DFT results

## P substituting for Al at the coincidence interface of Al-terminated θ-CuAl2(001) with Ta-terminated WC-type TaN(0001), one solute atom per 1.08 nm², matched at 3:15 surface cells, rotated by 15°, TaN strained by 0.1% and -3.7%
PBEsol results
remark: not checked against measurements; an idealized interface, with no sites tried inside the TaN
solute binding energy at the most stable site relative to a substitutional site in bulk CuAl2, negative if bound: -0.88 eV

## EtOH adsorbed on bare rutile GeO2(110), coverage 0.93 per nm², intact
r²SCAN+rVV10 results
shortest O_ads–Ge_surf bond distance: 1.98 Å
shortest H···O hydrogen-bond distance in O-H···O, adsorbate as donor: 1.70 Å
largest Δd(O-H) on adsorption: 0.050 Å
largest Δd(C-O) on adsorption: 0.039 Å